Calculated properties

formula, system, method, remark, result
α-cristobalite SiO2(101) with 4.9 NH2 per nm², "etch step (*O)2SiF2 + HF(g) + H2O(g) → (*O)SiF3 + *OH + H2O(g) (HF breaking the Si-O back bond, with H2O as the proton's relay; once the site has reacted with 1 HF), 1.63 nm² cell", HSE06-D3(BJ)//r2SCAN+rVV10, "not checked against measurements; the surface is metastable, as it has a lower form", "co-adsorption energy of the two reactant molecules (negative if bound) -1.26 eV; ΔE (separated reactants → separated products) -0.14 eV; rxn energy (sep. reactants → sep. products, best site found) -0.40 eV; reaction energy from separated reactants to adsorbed products -0.76 eV"
β-Si3N4(0001) with 6.0 NH2 and 6.0 NH per nm², "etch step (*N)2(*NH)Ge(NH2) + HF(g) + H2O(g) → (*N)2(*NH)GeF + H2O(g) + NH3(g) (HF replacing NH2, with H2O as the proton's relay; Ge in place of the reacting Si atom), 1.50 nm² cell", HSE06-D3(BJ)//r2SCAN+rVV10 with a CCSD(T) cluster correction, not checked against measurements, co-adsorption energy of the two reactant molecules (negative if bound) -1.38 eV
germanium (100) surface in the 2×1 reconstruction with one fluorine atom at each end of every dimer, "etch step (*Ge)2(*GeF)GeF + H2O(g) + H2O(g) → (*Ge)2(*GeF)Ge(OH) + HF(g) + H2O(g) (H2O replacing F, with a second H2O as the proton's relay), 1.28 nm² cell", rev-vdW-DF2//r2SCAN+rVV10, not checked against measurements, co-adsorption energy of the two reactant molecules (negative if bound) -1.37 eV; ΔE (separated reactants → separated products) 0.15 eV; reaction energy from separated reactants to adsorbed products -1.22 eV; energy to remove the two co-adsorbed product molecules to the gas phase 1.37 eV